cubic SeTe3 [Im-3m, cubic] by DFT (PBEsol) (remark: doubtful) => mixing enthalpy (reference states: Te and Se, both in space group Pm-3m) -6.062 meV per atom
Te5Se3 [Pm-3m] by DFT (PBEsol) (remark: doubtful: the cell and its end members may not have kept one structure) => mixing enthalpy (reference states: Te and Se, both in space group Pm-3m) -1.978 meV per atom